DFT results

According to PBE0-D3(BJ), the gas-phase reaction Pb(OEt)4 → Pb(OEt)3 + OEt has an initial-state Pb-O bond length for the ligand that is lost of 2.070 Å, a total Mayer-Wiberg bond order to the leaving ligand of 0.68, a relaxed stretching force constant of the bond being broken of 241 N/m, a total Bader charge of the departing ligand in the reactant complex of -0.52 e and a non-ZPE-corrected dissociation energy to fragments in their unrelaxed geometries of 212 kJ/mol.

According to PBE0-D3(BJ), the gas-phase reaction Pb(OEt)2 → Pb(OEt) + OEt has an initial-state Pb-O bond length for the ligand that is lost of 2.091 Å, a total Mayer-Wiberg bond order to the leaving ligand of 0.79, a relaxed stretching force constant of the bond being broken of 240 N/m, a total Bader charge of the departing ligand in the reactant complex of -0.63 e and a non-ZPE-corrected dissociation energy to fragments in their unrelaxed geometries of 315 kJ/mol.